Calculated properties

1. hydroxylated monoclinic ZrO2(-111), with 4.5 bridging OH per nm², Cl atom (bonded to Si, and to Zr of the surface; one of 2 alike) of intact adsorbed SiCl4, coverage 0.75 per nm²: PBEsol ΔSCF on r²SCAN+rVV10 geometries (remark: not checked against measurements; partly dissociated, with a bond stretched by over 18%; a bond of the surface opens) Cl 2p3/2 XPS chemical shift referenced to the Cl atom bonded to Si in the free SiCl$_{4}$ molecule -3.39 eV
2. hydroxylated monoclinic HfO2(001), with 7.6 bridging OH per nm², Cl atom (in Cl2Hf; bonded to Hf, and to Hf of the surface; accepting an H bond from O) of the adsorbed product of the step O-H* + O-HfCl3* → (O)2HfCl2* + HCl (earlier: HfCl4 binds at O-H and loses Cl as HCl), coverage 0.95 per nm²: PBEsol ΔSCF on r²SCAN+rVV10 geometries (remark: not checked against measurements; the product may have lower forms) Cl 2p3/2 XPS chemical shift referenced to the Cl atom bonded to Hf in the free HfCl$_{4}$ molecule -2.08 eV
3. Br-terminated Si(100)-(2×1) (one Br per dimer atom), Cl atom (in Cl2MoO2; bonded to Mo; one of 2 alike) of reacted MoO2Cl2 (turned into BrCl2MoO2 (with Br from the slab, on Si)), coverage 0.85 per nm²: PBEsol ΔSCF on r²SCAN+rVV10 geometries (remark: not checked against measurements; other products may be lower; less sure, as electrons probably drifted into a level that the hole pulls down) Cl 2p3/2 XPS chemical shift referenced to the Cl atom bonded to Mo in the free MoO$_{2}$Cl$_{2}$ molecule -3.11 eV
4. adsorbate-free Cu(111), Cl atom (bonded to Al; Cl-Al 2.18 Å) of intact adsorbed Al2Cl6, coverage 1.14 per nm²: PBEsol ΔSCF on r²SCAN+rVV10 geometries (remark: not checked against measurements; partly dissociated, with a bond stretched by over 18%; at best metastable, as a reacted form is lower) Cl 2p3/2 binding energy shift relative to Cl bonded to Al in gas-phase Al$_{2}$Cl$_{6}$ (work function of the adsorbate-free surface added) -2.81 eV
5. adsorbate-free Ir(111), Cl atom (bonded to W; Cl-W 2.35 Å) of intact adsorbed WCl6, coverage 0.98 per nm²: PBEsol ΔSCF on r²SCAN+rVV10 geometries (remark: not checked against measurements; at best metastable, as a reacted form is lower; a charge-transfer final state, so the main line may lie higher) Cl 2p3/2 binding energy shift relative to Cl bonded to W in gas-phase WCl$_{6}$ (work function of the adsorbate-free surface added) -2.52 eV